Calculated properties

Q: What does r2SCAN with HSE06 band edges give for HfO2 covered by AgRu (remark: a learned potential made the glass; doubtful)?
A: The EF − Ev at the interface is 3.82 eV.

Q: What does r2SCAN with hybrid band edges give for amorphous Y0.8Al0.2O0.91N0.39 on 4H-SiC (remark: a learned potential made the glass)?
A: The valence-edge offset (hole barrier) is 0.912 eV.

Task: estimate the r2SCAN with HSE06 band edges result for HfSiO4 covered by BiTa (remark: a learned potential made the glass; doubtful).
Answer: EF − Ev at the interface 4.42 eV

Q: What does r2SCAN with hybrid band edges give for amorphous TiO2 on GaN (remark: a learned potential made the glass)?
A: The valence-edge offset (hole barrier) is 0.924 eV.
Experimentally, the interface of GaN with TiO2 has a valence band offset of 0.09 eV (GaN's edge is the higher, oxidised Ti film, XPS).

Q: What does r2SCAN with HSE06 band edges give for HfO2 covered by Mg3Ba (remark: a learned potential made the glass; doubtful)?
A: The EF − Ev at the interface is 4.68 eV.

Task: estimate the r2SCAN with HSE06 band edges result for Al2O3 covered by Pb (remark: a learned potential made the glass; doubtful).
Answer: EF − Ev at the interface 4.21 eV

Q: What does r2SCAN with hybrid band edges give for TaYO4 deposited on GaN (remark: a learned potential made the glass)?
A: The valence-edge offset (hole barrier) is 1.15 eV.

Task: estimate the r2SCAN with HSE06 band edges result for IrSr on amorphous HfO2 (remark: a learned potential made the glass; doubtful).
Answer: EF − Ev at the interface 4.56 eV